Simulation summary

Q: What does r²SCAN give for hexagonal Mo1 N4 Nb3 in No. 187?
A: The formation energy from the elements is -1.07 eV atom⁻¹.

Task: estimate the PBEsol+SOC result for a neutral native Mn interstitial (Mn$_\text{i}$) in trigonal Ca1 F6 Mn1 in No. 149 (24 atoms/cell).
Answer: total spin magnetic moment of the cell 15.99 Bohr magnetons, maximum local spin moment 4.237 Bohr magnetons and maximum absolute m$_{orb}$ over all atomic sites 0.020 Bohr magnetons

Q: What does PET-MAD-S 1.6 (machine-learned potential) give for orthorhombic Ir3 Rh1 Sn2 in No. 31?
A: The Voigt–Reuss–Hill shear modulus is 78.02 GPa, the VRH Young's modulus is 208.0 GPa, the highest Γ-point phonon frequency of the simulation cell is 204.8 cm^-1, the Rh$_{2}$Sn–Ir$_{2}$Sn mixing energy (Pnma endmembers as reference) is 1.241 meV atom⁻¹, the Poisson's ratio (Voigt–Reuss–Hill average) is 0.333 and the longitudinal wave velocity of the polycrystalline aggregate is 4.413 km s⁻¹.

Q: What does r²SCAN give for tetragonal Ag1 Cu2 Ni1(100) surface in No. 139 (film thickness 3.7 Å) (remark: doubtful)?
A: The work function φ is 4.48 eV.

Q: What does MACE-MPA-0 (machine-learned potential) give for orthorhombic Pd3 Ti1 V5 in No. 42 (remark: doubtful: it relaxed to a cell whose proportions differ from the given one's by over 8%)?
A: The v$_{t}$ (polycrystal) is 2.305 km s⁻¹ and the Debye characteristic temperature from elastic data is 317.3 K.

Task: estimate the r2SCAN+D3(BJ) result for Te substituting for Se (site 7 of 7) in Sn3GeSSe7 in P3m1 (1 in 28).
Answer: energy of substitution 0.70 eV

Q: What does r2SCAN+SOC give for monoclinic Se4 Zr3(001) surface in No. 12 (film thickness 11.8 Å)?
A: The density of states within about 0.2 eV of the Fermi energy is 0.293 states/eV per atom.

Q: What does r²SCAN give for a substitutional Pd impurity at the Pt site (Pd$_\text{Pt}$) in cubic Ba1 Pt1 Sr1 in No. 216 (1 out of 8)?
A: The unit-cell parameter a is 7.543 Å, the average distance from the dopant site to its 8 nearest neighbors is 3.296 Å and the change in average atomic volume is 0.470 %.

Q: What does HSE give for orthorhombic Cu2 Ga3 Ni1 Sc2 Zr1 in No. 38?
A: The formation energy from the elements is -0.59 eV atom⁻¹.

Q: What does r²SCAN give for monoclinic Cu3 Pd8 in No. 12?
A: The minimum interatomic distance is 2.672 Å.

Task: estimate the PET-OMat-S (machine-learned potential) result for a substitutional Hf impurity at the Ta site (Hf$_\text{Ta}$) in cubic Ir1 Ta3 in No. 223 (1 out of 24).
Answer: energy of substitution 0.07 eV

Task: estimate the BEEF-vdW result for a neutral Cu vacancy (site 4 of 4) in SrCu3 in C2/m (36-atom cell).
Answer: density of states within about 0.4 eV of the Fermi energy 0.449 states/eV per atom

Task: estimate the BLYP result for a substitutional Cd impurity at the In site (Cd$_\text{In}$) in orthorhombic In1 O2 Sc3 in No. 59 (1 out of 4) (remark: doubtful: it includes the strain energy of another functional's geometry).
Answer: energy of substitution 0.15 eV

Q: What does HSE give for a substitutional Sc impurity at the Pt site (Sc$_\text{Pt}$) (site 3 of 3) in tetragonal Pt$_{3}$Al in No. 127 (1 out of 24)?
A: The density of states within about 0.4 eV of the Fermi energy is 0.340 states/eV per atom.

Task: estimate the r²SCAN result for a neutral Ca-on-Bi antisite (Ca$_\text{Bi}$) in tetragonal Bi1 Ca4 O1 Pt1 in No. 107 (35 atoms/cell).
Answer: density of states within about 0.4 eV of the Fermi energy 0.399 states/eV per atom

Task: estimate the GGA-PBEsol result for tetragonal O6 Pb2 Re1 Zn1 in No. 87.
Answer: mean atomic volume 12.6 Å3/atom

Q: What does OFR2 give for a (100)-oriented slab of Al2 Sr1 Zn2 (about 8 Å thick, orientation given in the ordered crystal's axes, with silicon in place of the outermost aluminum)?
A: The work function φ is 3.58 eV.

Task: estimate the TASK result for trigonal Cd2 Pb4 Se5 Te1(10$\bar{1}$0) surface in No. 164 (film thickness 7.4 Å).
Answer: VBM depth below vacuum 4.78 eV

Task: estimate the LDA result for PdAg2 in Pnma.
Answer: density of states within about 0.4 eV of the Fermi energy 0.366 states/eV per atom

Q: What does r²SCAN give for a substitutional Zn impurity at the Mg site (Zn$_\text{Mg}$) in orthorhombic Ir1 Mg1 P1 in No. 62 (1 out of 8)?
A: The energy of substitution is 1.38 eV.

Q: What does GGA-PBEsol give for Pt substituting for Fe in FeNi5 in Amm2 (1 in 6)?
A: The density of states within about 0.4 eV of the Fermi energy is 1.226 states/eV per atom, the spin polarization P close to the Fermi level is -60.95 %, the total spin magnetic moment of the cell is 32.62 Bohr magnetons and the maximum local spin moment is 2.715 Bohr magnetons.

Q: What does BLYP give for a (001)-oriented slab of Ge2 Ir1 La1 (t ≈ 9 Å, outermost Ir atoms replaced with Ni)?
A: The density of states within about 0.2 eV of the Fermi energy is 0.538 states/eV per atom.

Task: estimate the HSE result for cubic Cd1 F6 Mg1 Rb2(110) surface in No. 225 (film thickness 6.0 Å).
Answer: theoretical electronic band gap 5.35 eV

Task: estimate the rev-vdW-DF2 result for a neutral Ta-on-Sr antisite (Ta$_\text{Sr}$) (site 1 of 2) in trigonal O9 Sr3 Ta1 Ti2 in No. 164 (45 atoms/cell).
Answer: density of states within about 0.4 eV of the Fermi energy 0.233 states/eV per atom